Computed values

| formula | case | functional | remark | W 4f7/2 core-level binding energy relative to E_F (calibrated against one experimental peak) [eV] | ΔBE(W 4f7/2) vs. the substrate peak [eV] |
|---|---|---|---|---|---|
| bare W(110) slab | surface W atom (bonded to H and 10 W, and to Si of the adsorbate; level with the adsorbate-free surface's top heavy atom) beside reacted SiH2I2 (split into SiH2 (on W) and 2 × I (on W)), coverage = 0.88/nm2 | RPBE ΔSCF on r2SCAN+rVV10 geometries | its lab check passed, but had no case like this; other products may be lower | 31.10 | -0.29 |